We ran PBEsol on BaSiZn2 (space group No. 194) and found that its lowest zone-center optical phonon frequency (negative if imaginary) is 60.52 cm-1.
When Co2FePd5 (space group No. 65) is calculated with SevenNet-0 (machine-learned potential), the lowest zone-center optical phonon frequency (negative if imaginary) is 48.73 cm-1.
When RhPd8 (space group I4/mmm) is calculated with PET-OMAD-S (machine-learned potential), the lowest zone-center optical phonon frequency (negative if imaginary) is 122.2 cm-1.
When C38H40Cl6N6O2S2 (space group No. 2) (at 2 GPa) is calculated with r²SCAN+D3(BJ) (remark: doubtful: the cell isn't fully relaxed), the lowest zone-center optical phonon frequency (negative if imaginary) is 35.29 cm-1.
When LiAuF2 (space group R-3m) is calculated with SevenNet-0 (machine-learned potential), the lowest zone-center optical phonon frequency (negative if imaginary) is 102.4 cm-1.
We ran PET-OMat-S (machine-learned potential) on V7Ni (space group Im-3m) and found that its lowest zone-center optical phonon frequency (negative if imaginary) is 143.7 cm-1.
When MnNi2Co (space group I4/mmm) is calculated with PBEsol, the lowest zone-center optical phonon frequency (negative if imaginary) is 192.4 cm-1.
We ran r2SCAN on GeN8Si2Sn3 (space group No. 8) (at 10 GPa) and found that its lowest zone-center optical phonon frequency (negative if imaginary) is 109.4 cm-1, its mean electronic dielectric constant ε_∞ is 6.078 and its zero-frequency electronic refractive index (directional average) is 2.465.
When FeGaMn6N2 (space group No. 225) is calculated with MACE-MPA-0 (machine-learned potential), the lowest zone-center optical phonon frequency (negative if imaginary) is 60.45 cm-1.
We ran r²SCAN+D3(BJ) on C10H24Cu2N4O8 (space group P-1) (remark: not the ground state) and found that its lowest zone-center optical phonon frequency (negative if imaginary) is 54.57 cm-1.
We ran SevenNet-l3i5 (machine-learned potential) on CdMg3O4 (space group R-3m) and found that its lowest zone-center optical phonon frequency (negative if imaginary) is 101.8 cm-1.
We ran HSE06 on CaZn2S3 (space group C2/m) and found that its lowest zone-center optical phonon frequency (negative if imaginary) is -71.58 cm-1.
When CoFeHf2 (space group No. 123) is calculated with MACE-MPA-0 (machine-learned potential), the lowest zone-center optical phonon frequency (negative if imaginary) is 71.13 cm-1.
We ran MACE-MPA-0 (machine-learned potential) on FeNNi2Pd (space group No. 123) and found that its lowest zone-center optical phonon frequency (negative if imaginary) is 83.97 cm-1.
When Mo2IrAg2Pt3 (space group Pmm2) is calculated with PET-OMat-S (machine-learned potential), the lowest zone-center optical phonon frequency (negative if imaginary) is 43.53 cm-1.
We ran PBEsol on AlNi2Ti3 (space group No. 123) and found that its lowest zone-center optical phonon frequency (negative if imaginary) is 105.8 cm-1.
We ran PBEsol on CrMn2Pt (space group Fm-3m) (remark: doubtful) and found that its lowest zone-center optical phonon frequency (negative if imaginary) is 192.4 cm-1.
When Mg2Ta2O7 (space group Fd-3m) is calculated with vdW-DF2, the lowest zone-center optical phonon frequency (negative if imaginary) is -139.6 cm-1.
We ran PET-MAD-S 1.6+D3(BJ) (machine-learned potential) on C2H8FN4O4P (space group No. 9) (at 4.5 GPa) and found that its lowest zone-center optical phonon frequency (negative if imaginary) is 34.99 cm-1.
We ran PBEsol on Ru4Au5 (space group I4/mmm) and found that its lowest zone-center optical phonon frequency (negative if imaginary) is 76.12 cm-1.
We ran PET-OMAD-S (machine-learned potential) on TlZnSbBr6 (space group P312) and found that its lowest zone-center optical phonon frequency (negative if imaginary) is 14.75 cm-1.
We ran PET-OMat-S (machine-learned potential) on AlIr4Nb (space group No. 216) and found that its lowest zone-center optical phonon frequency (negative if imaginary) is -125.2 cm-1.
When Cu5Lu (space group No. 216) (fixed UCu5 cell) is calculated with PET-MAD-S 1.6 (machine-learned potential), the lowest zone-center optical phonon frequency (negative if imaginary) is 92.83 cm-1.
We ran MACE-MPA-0 (machine-learned potential) on CaGe4O4 (space group I41/amd) and found that its lowest zone-center optical phonon frequency (negative if imaginary) is -100.1 cm-1.
When CoGaS7Y3 (space group No. 173) is calculated with SevenNet-0 (machine-learned potential), the lowest zone-center optical phonon frequency (negative if imaginary) is 54.23 cm-1.
When La2Pt4GaAl3 (space group P-4m2) is calculated with r2SCAN, the lowest zone-center optical phonon frequency (negative if imaginary) is 56.82 cm-1.
When As2In3P (space group No. 119) is calculated with SevenNet-0+D3(BJ) (machine-learned potential), the lowest zone-center optical phonon frequency (negative if imaginary) is 51.57 cm-1.
We ran PBEsol on Fe2GaGeMn4 (space group No. 47) and found that its lowest zone-center optical phonon frequency (negative if imaginary) is 125.6 cm-1.
We ran PET-OMAD-S (machine-learned potential) on Al2B6Zn (space group No. 191) and found that its lowest zone-center optical phonon frequency (negative if imaginary) is 151.7 cm-1.
When CdGeK2O4 (space group No. 82) is calculated with PBEsol, the lowest zone-center optical phonon frequency (negative if imaginary) is 77.97 cm-1, the mean electronic dielectric constant ε_∞ is 3.280, the zero-frequency electronic refractive index (directional average) is 1.811 and the linear birefringence (e-ray index minus o-ray index) is -0.029.
When AlPtRhRu (space group No. 216) is calculated with PET-OMat-S (machine-learned potential), the lowest zone-center optical phonon frequency (negative if imaginary) is 106.8 cm-1.
When Ir3RuSe8 (space group No. 148) is calculated with SevenNet-0 (machine-learned potential), the lowest zone-center optical phonon frequency (negative if imaginary) is 42.10 cm-1.